DFT results

HSE06+SOC run on KHSeO3 (P-1), holes finished: Seebeck coefficient at 900 K (doping 1e+18 per cm³) = 788 μV/K, Seebeck coefficient at 900 K (doping 1e+19 per cm³) = 589 μV/K, Seebeck coefficient at 900 K (doping 1e+20 per cm³) = 390 μV/K, Seebeck coefficient at 900 K (doping 1e+21 per cm³) = 189 μV/K